Calculated properties

HISS gives trigonal CsInVCl₆(112̄0) (P312) (t_film = 6.5 Å) (remark: not the ground state) a conduction band minimum below the vacuum level of 3.37 eV.